Calculated properties

lanthanum scandium bismuth phosphide (La2Sc2Bi2P) (I4/mmm) by PBEsol => density of states within about 0.2 eV of the Fermi level 0.903 states/eV per atom, shear modulus (Hill average) 33.55 GPa, Young's modulus (Hill average) 85.58 GPa, elastic constant C11 150.0 GPa, elastic constant C12 24.71 GPa, elastic constant C13 18.92 GPa